Computed values

RhSi (No. 62), Ir on the Si site, chemical potentials bounded by the elemental phases or spontaneous vacancy formation, competing compounds not considered; RPBE on r2SCAN geometries (remark: not checked against measurements; may not be converged with the cell's size); dissolution energy of Ir from bulk Ir (Rh-rich) 1.89 eV; dissolution energy of Ir from bulk Ir (Si-rich) 3.47 eV
reaction SiF₃-OSiH₃ + CH3COOH (aq, Si-O cleavage, SiO₂ cluster model), plus 3 explicit H2O, etchant conc. 1 M, proceeding associatively; LC-ωPBE-D3(BJ)/SMD//B3LYP-D4 (remark: this method missed its lab check); free energy of the pre-reaction complex with respect to the isolated reactants at 25 °C 27.1 kJ/mol; activation free energy from the separated reactants to the first transition state (Si–O bond formation) at 25 °C 39.1 kJ/mol; relative Gibbs energy of intermediate 1 (adduct, 25 °C, separated reactants = 0) 14.1 kJ/mol; ΔG of TS2 vs. separated reactants (Si–O formation, 25 °C) 29.6 kJ/mol; Gibbs free energy of the second intermediate (adduct) relative to the separated reactants at 25 °C 10.5 kJ/mol; ΔG(TS3, 2 H transfers) vs. separated reactants at 25 °C 32.9 kJ/mol
bare Pt(111), reaction F* + H* → HF (ligand's removal by adsorbed hydrogen; following HF → F* + H*), 1.07 nm² cell; RPBE//r2SCAN+rVV10 (remark: not checked against measurements; its electronic state is in doubt); reaction energy with products at infinite separation -0.75 eV; energy change of reaction up to the adsorbed products -0.70 eV; E_des of the gaseous product -0.05 eV
Rh (No. 225), Hf solute substituting for Rh at the edge dislocation with Burgers vector 1/2⟨110⟩, b = 1/2⟨110⟩, line direction ⟨112⟩, slip plane (111), defect spacing of 9.3 Å along the line; DFT (PBEsol); Hf nearest-neighbour distance at the dislocation core 2.62 Å; q_Löwdin(Hf) at the dislocation core 0.12 e; distance of the lowest-energy site from the dislocation core centre 3.0 Å; excess Voronoi cell volume at its preferred segregation site in the solute-free core 6.7 %
gaseous SiCl2I, name: dichloroiodosilyl radical; G0W0@ωB97X-D3(BJ)//ωB97X-D3(BJ) (remark: not checked against measurements); vertical ionization energy from occupied level 1 (counted from the HOMO, degenerate levels as one) 9.0 eV; vertical ionization energy from occupied level 2 (counted from the HOMO, degenerate levels as one) 10.4 eV; vertical ionization energy from occupied level 3 (counted from the HOMO, degenerate levels as one) 10.7 eV; vertical ionization energy from occupied level 4 (counted from the HOMO, degenerate levels as one) 12.0 eV; vertical ionization energy from occupied level 5 (counted from the HOMO, degenerate levels as one) 12.2 eV; vertical ionization energy from occupied level 6 (counted from the HOMO, degenerate levels as one) 12.4 eV
Ge(100)-(2×1), with one OH and one H on each dimer, and every OH on the same side of the row, Xe atom (no bond to the surface) of reacted XeF2 (split into Xe (with no bond to the surface) and 2 × F (on Ge)), coverage 0.78 per nm²; r2SCAN ΔSCF on r2SCAN+rVV10 geometries (remark: its lab check passed, but had no case like this; other products may be lower); Xe 3d5/2 binding energy (referenced to the vacuum level of the adsorbate-free surface, calibrated to one measured line) 675.09 eV
amorphous HfO₂ with 6.7 OH/nm², band of the Hf-O stretch of OH bonded to two Hf (mixed with the Hf-Cl stretch of Cl bonded to Hf; the lower in wavenumber of 2 such; one mode per cell) at the reacting site after the step O-HfCl3* + H2O → O-HfCl2(OH)* + HCl (earlier: HfCl4 binds at O-H and loses Cl as HCl), in-plane cell area of 1.2 nm²; r2SCAN+rVV10 (remark: one small patch, and a learned potential made the glass; the product may have lower forms; less sure, as it couples to atoms that were held); relative contribution of the named vibration to the band 60 %
inverse spinel Zn₂SnO₄ (No. 91), Co interstitial defect; r2SCAN meta-GGA; net atomic charge of Co from Bader analysis, defect charge state +1 0.88 e
the aqueous equilibrium [TaO(OH)3(H2O)2] + C9H7NO ⇌ [Ta(C9H6NO)(OH)4] + 2 H2O, ligand, in any protonation state: 8-hydroxyquinolinate; ωB97M-V/SMD//B3LYP-D4 with no outer waters (remark: not checked against measurements, and ωB97M-V/SMD's mean absolute error on binding constants is 9.3 log units); decadic logarithm of K_eq at 25 °C 8.7; standard Gibbs free energy of reaction at 25 °C -49.8 kJ/mol
amorphous Ga-Zn-O with Ga:Zn = 5:1, O atom (neighbours Ga at 1.81 Å (which has 4 O), Ga at 1.85 Å (4 O), Zn at 1.99 Å (4 O)), pristine, quenched model 2, 1 eV broadening, energies calibrated against the measured ZnO peak; LAK with a full core hole on r2SCAN geometries (remark: such values missed their lab check; a learned potential made the glass); E_onset (O K-edge, σ = 0.25 Mb) 532.49 eV; spectral centroid E_c of the oxygen K-edge absorption in the range 528 to 548 eV 538.75 eV; O K-edge NEXAFS peak position (1st of 4) 534.2 eV; hν at the 2nd of 4 O K-edge absorption maxima 536.9 eV; E_peak (O K-edge absorption, peak 3 of 4) 539.3 eV; O K-edge XAS peak position (4th of 4 peaks) 542.8 eV
SiH₃SiH₂* dissociation to SiH₃* and SiH₂* on the Si-terminated Mo₃Si(110) surface at a precoverage of 5.9 O nm⁻², in-plane cell area 1.35 nm²; rev-vdW-DF2 (remark: not checked against measurements; the layer rearranges into a higher form than its reference, and a lower one may exist; an adsorbate has partly split); reaction energy with each species adsorbed separately -0.27 eV
Re (No. 194), freestanding 0.45 nm (0001) film, conduction along [11̄00] at 300 K, 2 atomic planes thick; RPBE on rescaled r2SCAN geometries (remark: not checked against measurements); ballistic-limit G/W 8.61 G₀/nm; conductance per unit cross-section in the ballistic limit 1.48 ×10¹⁵ S/m²; Sharvin conductance per unit area relative to the bulk value 1.35; conductivity normalised by its bulk value at the same constant τ 1.23
amorphous In-Ga-Zn-O (In:Ga:Zn = 1:3:6), Zn atom (bonded to 4 O; 2.61 Å from the defect) at an O vacancy with one H 2.9 Å away (charge -1; as H on metal; the missing O was bonded to 1 Ga and 2 Zn; the metals nearest to the vacant site are Ga at 1.5 Å, Zn at 1.7 Å, Zn at 1.8 Å, Zn at 2.7 Å and Ga at 3.3 Å); LAK on r2SCAN geometries (remark: such values missed their lab check; a learned potential made the glass; metals trap two of the electrons, and in HSE06 such forms are almost never as stable as charge +1); zinc-67 quadrupolar coupling C_Q 28.7 MHz
AlN(101̄0) slab with 9.7 HCl per nm² adsorbed on its originally bare surface, surface area of 0.93 nm² per cell; r2SCAN+rVV10 (remark: a rebuilt layer, which a real surface needn't reach); q_Al from Bader analysis before modification, averaged over surface Al that will bond to 1 added Cl 2.43 e; ⟨q_Bader⟩ after modification, surface Al coordinated by 1 added Cl 2.50 e; mean d(Al–N) of intact back bonds, pre-modification, surface Al receiving 1 added Cl 1.810 Å; mean bond distance from surface Al carrying 1 added Cl to its back-bonded N neighbors, intact bonds, after modification 1.884 Å
a-SiO₂ between two Ru(0001) contacts (1.1 extra O/nm²), O atom (bonded to 1 Si at 1.61 Å and 1 Ru at 2.04 Å with an angle of 146°; 2.1 Å from the defect's centre; 2.0 Å into the amorphous SiO2 from the electrode's outer plane) at an O vacancy (3.8 Å into the amorphous SiO2 from the electrode's outer plane) in a stack; LAK ΔSCF on r2SCAN geometries (remark: atoms' shifts narrowly missed their lab check; one small model of the interface; the oxide's binding energies are probably too high); O 1s CEBE (zero at E_F, scale calibrated to one measured line) 529.79 eV
WN (Pm-3m), Br trapped at a vacancy of W; r2SCAN meta-GGA (remark: not checked against measurements; the lowest interstitial has a host atom off its site, which may take a high barrier to reach; in the undisturbed crystal it would dissolve less, bind to vacancies much more strongly and perhaps move faster; the small cell strains the interstitial, raising its energy); log₁₀ c_v for 50% Br trapping at 100 °C (c_v in vacancies per host atom) -62.9; log₁₀ c_v for 50% Br trapping at 400 °C (c_v in vacancies per host atom) -34.9; log₁₀ c_v for 50% Br trapping at 800 °C (c_v in vacancies per host atom) -21.9
amorphous In-Ga-Zn-O (In:Ga:Zn = 1:4:1), O atom (bonded to 3 Ga; 3.59 Å from the defect) at interstitial H (charge +1; as a hydroxyl; nearest metals Ga at 2.4 Å, Zn at 2.5 Å, Ga at 3.1 Å, Ga at 3.2 Å and Ga at 3.3 Å); r2SCAN meta-GGA (remark: such values missed their lab check; a learned potential made the glass; includes a lasting rearrangement of the glass); nuclear quadrupole coupling constant C_Q of ¹⁷O 4.95 MHz; EFG tensor asymmetry 0.29
the reaction Ru(CO)4* → Ru(CO)3* + CO* on Ru/Si-terminated CsCl-type RuSi(110) precovered with 6.2 CH3 per nm², 0.97 nm² cell; harmonic transition-state theory on RPBE//rev-vdW-DF2 (remark: the surface itself rearranges; the layer rearranges into a higher form than its reference, and a lower one may exist; no saddle, as the path falls straight to the products; may be too fast, as any rise to the separated fragments isn't counted); log₁₀ of the reaction probability per gas-surface collision at 300 °C, without blocking by the layer -7.0
Mo (No. 229), cleavage along a (100) plane doped with Ti at Mo sites, Γ_Ti = 2.52 nm⁻² (1 per 4 primitive 2D cells), cell charge q = 0, cleaved between atomic planes spaced by 1.58 Å; r2SCAN meta-GGA (remark: r2SCAN probably overstates the clean faces' magnetism); unrelaxed separation energy at an opening displacement of 0.25 Å 0.456 J/m2; unrelaxed separation energy at an opening displacement of 0.45 Å 1.198 J/m2; unrelaxed separation energy at an opening displacement of 0.6 Å 1.834 J/m2; unrelaxed separation energy at an opening displacement of 0.65 Å 2.048 J/m2; unrelaxed separation energy at an opening displacement of 0.9 Å 3.082 J/m2; unrelaxed separation energy at an opening displacement of 1.4 Å 4.745 J/m2
PtSSe (S-Pt-Se from the bottom) on SnS₂ bilayer as its top layer slides from the AbC AbC into the AbC BcA stacking, atomic planes listed from the bottom, A/B/C for anions, layers strained to share one in-plane unit cell; DFT-LDA (remark: not checked against measurements; the LDA lacks long-range dispersion); interlayer binding energy per unit area in AbC AbC stacking 14.68 meV/Å^2
amorphous In-Ga-Zn oxide (In:Ga:Zn = 1:1:2), O atom (neighbours Ga at 1.85 Å (which has 4 O), Zn at 1.90 Å (4 O), Ga at 1.93 Å (3 O); 3.07 Å from the defect) at an O vacancy (charge 0; the missing O was bonded to 1 Ga and 2 Zn; nearest metals Zn at 1.6 Å, Ga at 1.6 Å, Zn at 2.1 Å, Zn at 3.3 Å and Ga at 3.3 Å); HSE06 on r2SCAN geometries (remark: such values missed their lab check; a learned potential made the glass; includes a lasting rearrangement of the glass); nuclear quadrupole coupling constant C_Q of ¹⁷O 5.21 MHz; EFG tensor asymmetry 0.28
diamond cubic Si, substitutional Ir, μ_tot(q = +1) = 0 μB, μ_tot(q = 0) = 1 μB; HISS (remark: such values missed their lab check); luminescence band width at 0 K for capture of an electron by the defect with charge +1 0.13 eV; emission bandwidth at 0 K for hole capture by a center of charge 0 0.12 eV
the aqueous oxidation of the Si-Sb bond of Si(OH)3-SbH2 (a cluster model of antimony-doped silicon) by peracetic acid, 3 further explicit waters, etchant at 1 mol/L, an alternative to the lowest path found, multistep oxidation; LC-ωPBE-D3(BJ)/SMD//B3LYP-D4 (remark: this method missed its lab check); ΔG‡ at 25 °C (maximum rise in G from the reactants or any prior minimum) 89.5 kJ/mol
gaseous SiHMeCl, name: chlorohydrido(methyl)silicon; G0W0@ωB97X-D3(BJ)//ωB97X-D3(BJ) (remark: not checked against measurements); vertical ionization energy from occupied level 7 (counted from the HOMO, degenerate levels as one) 14.9 eV; vertical ionization energy from occupied level 8 (counted from the HOMO, degenerate levels as one) 15.1 eV; vertical ionization energy from occupied level 9 (counted from the HOMO, degenerate levels as one) 16.8 eV; vertical ionization energy from occupied level 10 (counted from the HOMO, degenerate levels as one) 17.3 eV; vertical ionization energy from occupied level 11 (counted from the HOMO, degenerate levels as one) 23.1 eV; vertical ionization energy from occupied level 12 (counted from the HOMO, degenerate levels as one) 25.3 eV